Calculated properties

compound  space group  lab value  theory  remark  computed Eg [eV]
GaSn3I3Br2Cl4  P-3  -  HSE06+D3  -  2.8
CaCd2ZnS4  Pc  -  r2SCAN meta-GGA  -  2.4
YScN2  R-3m  -  an optimally tuned hybrid with spin-orbit coupling  -  0.8
ordered InSb0.25P0.75  P-43m  -  HSE06 hybrid DFT  -  0.7
Bi2Mn(TeO6)(SeO4)2  P-31c  -  HSE06 hybrid DFT  -  3.1
NaPr9Si6O24S2  P3  -  HSE06 hybrid DFT  4f levels left out  4.3
CsNaSn2O3  R32  -  HSE06 with spin-orbit coupling  -  2.3
YScO3  Pnma  YScO3 (phase not stated): band gap 5.8 eV (film, co-sputtered on Ge)  TASK  -  5.7
Ac2GaN2  Cmcm  -  r2SCAN meta-GGA  -  0.0
Ba4NiSe3  I4/mmm  -  r2SCAN+rVV10  -  1.0
K2Ca7  P-3m1  -  HSE06 hybrid DFT  -  0.0
MgCd4Te5  I-4m2  -  HSE06 hybrid DFT  -  1.9
NaMg2GaTe4  Pmn2_1  -  QSGW  -  3.9
ordered Tl3CdBr1.5Cl3.5  Cm  -  r2SCAN+rVV10  -  2.5
RbNaCaLu4O8  Cmc2_1  -  r2SCAN meta-GGA  -  3.6
Cs7SbTe2  P2/m  -  r2SCAN+rVV10  -  0.6